LAK run on CoMo2 (No. 140) finished: density of states within about 0.2 eV of the Fermi level = 0.993 states/eV per atom
HSE06 run on In2Cs (No. 74) finished: density of states within about 0.2 eV of the Fermi level = 0.700 states/eV per atom, shear modulus (Hill average) = 7.48 GPa, Young's modulus (Hill average) = 19.47 GPa, Poisson's ratio (Hill average) = 0.301, longitudinal speed of sound in a polycrystal = 2.208 km/s, transverse speed of sound in a polycrystal = 1.177 km/s
GGA-PBEsol run on Ta4N3 (No. 139), +1.6% uniaxial strain parallel to [001] finished: density of states within about 0.2 eV of the Fermi level = 0.329 states/eV per atom, energy relative to the unstrained cell = 5.471 meV/atom, uniaxial stress, positive in tension = 9.170 GPa
r²SCAN+rVV10 run on MgNbI4 (R-3m) (remark: doubtful: a missing or small moment may come from starting with too little spin, or none) finished: density of states within about 0.2 eV of the Fermi level = 0.453 states/eV per atom
r²SCAN run on Rh5W3 (No. 38), pressure: 1.5 GPa finished: density of states within about 0.2 eV of the Fermi level = 0.764 states/eV per atom
WC run on PbIn3 (No. 221) (remark: doubtful) finished: density of states within about 0.2 eV of the Fermi level = 0.397 states/eV per atom, mean Fermi velocity = 10.33 10⁵ m/s
r²SCAN run on Er2AsO2 (No. 139) finished: density of states within about 0.2 eV of the Fermi level = 2.053 states/eV per atom, spin polarisation near the Fermi level = -92.89 %, largest spin moment on one atom = 2.837 μB
rev-vdW-DF2 run on CoMgGe (No. 129) finished: density of states within about 0.2 eV of the Fermi level = 0.628 states/eV per atom
r²SCAN+rVV10 run on RuCo2Si2 (No. 139), -1% (001) biaxial strain finished: density of states within about 0.2 eV of the Fermi level = 1.123 states/eV per atom
r²SCAN+rVV10 run on NiAs-type AlP, pressure: 2 GPa finished: density of states within about 0.2 eV of the Fermi level = 0.118 states/eV per atom
HSE06 run on Mo3NbTa (No. 107) finished: density of states within about 0.2 eV of the Fermi level = 0.436 states/eV per atom
HSE06 run on TaSnVS6 (No. 156) finished: density of states within about 0.2 eV of the Fermi level = 0.242 states/eV per atom, spin polarisation near the Fermi level = 35.54 %, largest spin moment on one atom = 1.189 μB
r²SCAN+rVV10 run on Pt6InAl (P4/mmm) finished: density of states within about 0.2 eV of the Fermi level = 0.701 states/eV per atom
r²SCAN run on AlZnLa (No. 44), +1% (001) biaxial strain finished: density of states within about 0.2 eV of the Fermi level = 0.405 states/eV per atom, energy relative to the unstrained cell = 1.570 meV/atom, mean in-plane stress, positive in tension = 1.151 GPa
SOGGA run on Al3Ru3W2 (No. 187), in the W2Ru3Ir3 lattice finished: density of states within about 0.2 eV of the Fermi level = 0.642 states/eV per atom
LDA run on Al4NPAs2 (No. 111), -2% (001) biaxial strain finished: density of states within about 0.2 eV of the Fermi level = 0.052 states/eV per atom